According to PBEsol on rescaled r2SCAN geometries, a free-standing (100) nanofilm (thickness 1.43 nm) of copper (Cu) in Fm-3m (8 atomic layers) has an electronic density of states at the Fermi energy, N(E_F) of 0.299 states/(eV atom).

According to RPBE on rescaled r2SCAN geometries, a free-standing (110) nanofilm (thickness 0.68 nm) of iridium (Ir) in Fm-3m (5 atomic layers, with 9.5 N atoms/nm² adsorbed in an ordered layer on the top face) has a density of states at the Fermi energy per conductor atom of 1.51 states/(eV atom).

At the PBEsol level, randomly distributed substitutional N on C sites in tantalum(IV) carbide (TaC) in Fm-3m (5.8 per 100 lattice sites, or 12% of the C sites) shows an electronic density of states at the Fermi energy, N(E_F) of 0.31 states/(eV atom).

According to r²SCAN, a free-standing 4.01 nm thick (111) film of Al3Sc in Pm-3m (17 atomic layers) has an electronic density of states at the Fermi energy, N(E_F) of 0.329 states/(eV atom).

At the r²SCAN level, a free-standing (100) nanofilm (thickness 1.04 nm) of rhodium aluminide (RhAl) in Pm-3m (7 atomic layers, both faces Al-terminated) (remark: the relaxation wasn't fully converged; magnetic here, unlike the bulk, perhaps spuriously; functionals differ widely on its moments) shows an electronic density of states at the Fermi energy, N(E_F) of 0.481 states/(eV atom).

According to LDA on PBEsol geometries, amorphous-phase Rh80O20 (melt-quenched) (remark: a learned potential made the glass) has a Fermi-level density of states of 1.3 states/(eV atom).

At the LDA on PBEsol geometries level, oxygen atoms inserted at random interstitial positions in iridium monosilicide (IrSi) in Pnma (6.0 per 100 lattice sites) shows an electronic density of states at the Fermi energy, N(E_F) of 0.31 states/(eV atom).

According to PBEsol on rescaled r2SCAN geometries, an unsupported nanowire of diameter 1.19 nm with its axis along [100], made of nickel monosilicide (NiSi) in Pnma (48 atoms per repeat, as Ni24Si24) has an electronic density of states at the Fermi energy, N(E_F) of 0.453 states/(eV atom).

At the PBEsol on rescaled r2SCAN geometries level, a free-standing 0.46 nm thick (111) film of Al in Fm-3m (2 atomic layers) shows an electronic density of states at the Fermi energy, N(E_F) of 0.534 states/(eV atom).

According to PBEsol, randomly distributed substitutional Cu on Al sites in IrAl in Pm-3m (11.8 per 100 lattice sites, or 24% of the Al sites) has an electronic density of states at the Fermi energy, N(E_F) of 0.32 states/(eV atom).

At the LDA on PBEsol geometries level, randomly distributed substitutional Al on Pt sites in Pt2Al3 in P-3m1 (6.0 per 100 lattice sites, or 15% of the Pt sites) shows an electronic density of states at the Fermi energy, N(E_F) of 0.20 states/(eV atom).

According to PBEsol, randomly placed Al atoms on Mo sites in Mo2N in I41/amd (12.0 per 100 lattice sites, or 18% of the Mo sites) (remark: the perfect host distorts too; even the perfect host changes shape in PBEsol, so it may not keep this structure) has an electronic density of states at the Fermi energy, N(E_F) of 0.48 states/(eV atom).